With r2SCAN+rVV10, we obtain for HfTaSi3Cl (space group Cmcm) a calculated bandgap energy of 0.00 eV.
With r2SCAN+rVV10, we obtain for RbTlTe2 (space group I-4) a magnetization M of 0.00 Bohr magnetons per atom.